First-principles data

optPBE-vdW gives the hexagonal ruthenium monoboride(11-20) surface (#187) (7.1 Å film) an E_vac − E_F of 4.61 eV.
DFT (r2SCAN) predicts that a neutral Mg-on-Zn antisite defect (site 4 of 4) in rhombohedral magnesium cadmium zinc telluride (MgCd2Zn4Te7) (#160) (42-atom cell, from the pure elements) has a ΔE_f of -1.01 eV.
MACE-MPA-0 (machine-learned potential) predicts that Au3Ag2In2 (C2/m) has a cell volume per atom of 20.2 Å3/atom.
TM gives Hg incorporated on the Ga sublattice in L12 Fe3Ga (1 in 8) (remark: doubtful: it includes the strain energy of another functional's geometry) a substitutional energy of 7.93 eV.
DFT-PBEsol predicts that the (11-20) facet of rhombohedral CoPt3 intermetallic (#166) (4.1 Å film) has a γ_surf of 2.44 J/m2.
PET-OMat-S (machine-learned potential) gives trigonal magnesium lead tin sulfide (MgPbSnS3) (#156) a cell volume per atom of 23.2 Å3/atom.
rVV10 predicts that a neutral missing Hf atom (site 3 of 3) in monoclinic hafnium tantalum niobium carbide (Hf3TaNb3C7) (#8) (42-atom cell) has a N(E) within ~0.4 eV of E_F of 0.265 states/eV per atom.
DFT (r2SCAN) predicts that orthorhombic Cr2Pd2Ag3Au intermetallic (#69) has an average distance from Ag to its 12 nearest neighbors of 2.840 angstrom.
DFT (r2SCAN) predicts that tetragonal Co8Cu intermetallic (#139) has a N(E) within ~0.2 eV of E_F of 0.648 states/eV per atom, a spin polarisation near the Fermi level of -62.49 % and a maximum site-projected spin moment of 1.910 μ_B.
DFT (r2SCAN) predicts that a neutral native Sn interstitial in L12 lanthanum tristannide (32-atom cell, Sn-rich) (remark: doubtful: it includes the strain energy of another functional's geometry) has a ΔE_f of 2.21 eV.
MACE-MPA-0 (machine-learned potential) predicts that the (110) facet of tetragonal Pt3Ag2 intermetallic (#139) (3.9 Å film) has a γ_surf of 1.45 J/m2.
HSE06+D3(BJ) predicts that a sheet of SnPtS3Se (Cm) (1 layer) (remark: doubtful) has a CBM depth below vacuum of 4.51 eV.